Calculated properties

Task: estimate the r²SCAN+U result for Ag2MoO5 in P-1.
Answer: formation energy -1.04 eV per atom

Q: What does r²SCAN give for Co4AlSi3 in R3?
A: The formation energy is -0.48 eV per atom.

Task: estimate the r²SCAN+rVV10 result for GdBi15Te15Se16S in P1.
Answer: formation energy -0.36 eV per atom

Task: estimate the r²SCAN result for Pb3Bi24ThTe20Se5S3 in Cm.
Answer: formation energy -0.34 eV per atom